DFT results

boron at the Σ5 [001](210) symmetrical tilt grain boundary in fcc rhodium, interstitial impurity, 6.19 impurity atoms per nm² / DFT-r2SCAN (remark: the solute changed the boundary's structure) / shortest B-Rh distance: 2.15 Å / Bader charge of the B solute: 0.14 e / expansion normal to the boundary, relative to the clean one: 0.16 Å